Calculated properties

* SrCu2O2 (I41/amd), +2% biaxial strain in the (100) plane: MACE-MPA-0 (machine-learned potential) strain energy E_s 5.358 meV atom⁻¹, average in-plane stress (tensile positive) 2.712 GPa
* PtAg3 (Pm-3m), +1.2% shear strain between [001] and [110]: EAM (force field) strain energy E_s 0.460 meV atom⁻¹, tangential stress 0.771 GPa
* Y3SiN (Cmcm), +1% biaxial strain in the (001) plane: PET-OMat-S (machine-learned potential) strain energy E_s 1.763 meV atom⁻¹, average in-plane stress (tensile positive) 1.361 GPa
* baddeleyite (zirconia), -1.5% uniaxial strain along [001]: DFT (r2SCAN) strain energy E_s 1.498 meV atom⁻¹, tension-positive uniaxial stress -2.341 GPa
* Ti8Al4CN3 (P-3m1), -1% uniaxial strain along [1-100]: PET-MAD-S 1.6 (machine-learned potential) strain energy E_s 1.122 meV atom⁻¹, tension-positive uniaxial stress -2.719 GPa
* fcc Ir (Fm-3m), -3% biaxial strain in the (110) plane: MEAM (force field) strain energy E_s 66.12 meV atom⁻¹, average in-plane stress (tensile positive) -25.40 GPa
* Co3Pd5 (P4/mmm), -1.5% biaxial strain in the (001) plane: DFT (PBEsol) strain energy E_s 5.002 meV atom⁻¹, average in-plane stress (tensile positive) -4.260 GPa
* MoPd8 (I4/mmm), -0.75% biaxial strain in the (001) plane: DFT (PBEsol) strain energy E_s 1.144 meV atom⁻¹, average in-plane stress (tensile positive) -1.770 GPa
* C4H8N2O4 (C2/m), +3.6% shear strain between [100] and [010]: r2SCAN+D3(BJ) strain energy E_s 0.414 meV atom⁻¹, tangential stress 0.391 GPa
* CaMn2P2 (I4/mmm), -0.5% biaxial strain in the (001) plane: DFT (PBEsol) strain energy E_s 0.654 meV atom⁻¹, average in-plane stress (tensile positive) -1.328 GPa
* montroydite (mercuric oxide) (Pnma), -1.6% biaxial strain in the (010) plane: rev-vdW-DF2 strain energy E_s 3.385 meV atom⁻¹, average in-plane stress (tensile positive) -1.981 GPa
* Cd2Hg4S3Se3 (Cm), -0.8% biaxial strain in the (100) plane: N12 strain energy E_s 0.608 meV atom⁻¹, average in-plane stress (tensile positive) -0.373 GPa
* Hf3TiTa4Si4 (Amm2), -3% uniaxial strain along [010], other dimensions held: DFT (r2SCAN) (remark: doubtful) strain energy E_s 19.96 meV atom⁻¹
* Rh4Co5Ni (P-6m2), +3% uniaxial strain along [11-20], other dimensions held: PET-OMat-S (machine-learned potential) strain energy E_s 11.25 meV atom⁻¹, tension-positive uniaxial stress 9.227 GPa
* CoNiSi2 (P21), +1.8% shear strain between [010] and [001]: PET-OMat-S (machine-learned potential) strain energy E_s 1.056 meV atom⁻¹, tangential stress 1.615 GPa
* Hg5S2Te3 (I-4m2), +1.12% shear strain between [001] and [110]: SG4 strain energy E_s 0.169 meV atom⁻¹, tangential stress 0.157 GPa
* CdZn2SeTe2 (P3m1), +1.5% uniaxial strain along [11-20]: MACE-MPA-0 (machine-learned potential) strain energy E_s 0.949 meV atom⁻¹, tension-positive uniaxial stress 0.669 GPa
* Tl2NbO3F (I4mm), -1% uniaxial strain along [100]: PET-OMat-S (machine-learned potential) strain energy E_s 0.731 meV atom⁻¹, tension-positive uniaxial stress -1.301 GPa
* MgHfTiO5 (Cmc21), +2.4% biaxial strain in the (001) plane: DFT (r2SCAN) (remark: doubtful) strain energy E_s 15.32 meV atom⁻¹
* SiC2N4 (Pn-3m), +1% biaxial strain in the (001) plane: WC strain energy E_s -0.115 meV atom⁻¹, average in-plane stress (tensile positive) -0.089 GPa
* CrCu2ZnN (P4/mmm), -3% biaxial strain in the (001) plane: DFT (LDA) strain energy E_s 22.95 meV atom⁻¹, average in-plane stress (tensile positive) -12.05 GPa
* Pb3SnSe2Te2 (P4/mmm), +0.75% uniaxial strain along [110]: BLYP strain energy E_s 0.557 meV atom⁻¹, tension-positive uniaxial stress 0.661 GPa
* Sc5CuSe6S2 (R3m), +0.5% biaxial strain in the (0001) plane: CHGNet 0.3.0+D3(BJ) (machine-learned potential) strain energy E_s 0.199 meV atom⁻¹, average in-plane stress (tensile positive) 0.263 GPa
* Cs2PdHgBr6 (I4/mmm), -3% uniaxial strain along [100]: PET-OMat-S (machine-learned potential) strain energy E_s 1.226 meV atom⁻¹, tension-positive uniaxial stress -0.379 GPa